Calculated properties

Crystal  Symmetry  Method  Remark  KVCl6–KVBr6 mixing energy (F-43m endmembers as reference) [meV atom⁻¹]
Br4Cl2KV  I-4m2, No. 119  PBEsol+U  doubtful: it includes the strain energy of another functional's geometry  -5.292
KVBr5Cl  Imm2  r²SCAN  doubtful: the cell and its end members may not have kept one structure  -5.137
BrCl5KV  Imm2, No. 44  r2SCANh  doubtful: it includes the strain energy of another functional's geometry  0.940